Ag2Pd14Te9 (space group I4/m) by HSE06 -> calculated band gap in the presence of spin-orbit coupling 0.00 eV
LaSbO (space group #139) by HSE06 -> calculated band gap in the presence of spin-orbit coupling 0.00 eV
Fe5Rh2Pt (space group I4/mmm) by r2SCAN -> calculated band gap in the presence of spin-orbit coupling 0.00 eV
ScPtP (space group Pnma) by HSE06 -> calculated band gap in the presence of spin-orbit coupling 0.00 eV